Crystal	Case	Method	Remark	Equilibrium defect charge state across the full band gap of GaN [e]
an N dangling bond (backed by three Ga) with O in place of the N near the interface of SiO2 on the polar faces of GaN	1.1 Å into the GaN from interface 2, the N face, (000-1), of GaN against SiO2	hybrid DFT (HSE06)	one site in one model; shallow levels aren't counted	0.00